DFT results

## Hf4Zr3GeO16 in P-42m
HSE06 results
formation energy from the elements: -3.36 eV atom⁻¹

## Ge2Bi5 in Pmmn, No. 59
r2SCAN+rVV10 results
calculated density: 8.91 g cm⁻³
decomposition energy (negative if stable): 64 meV atom⁻¹
cohesive energy of the solid: 2.92 eV atom⁻¹
total DOS at the Fermi energy: 0.19 per eV per atom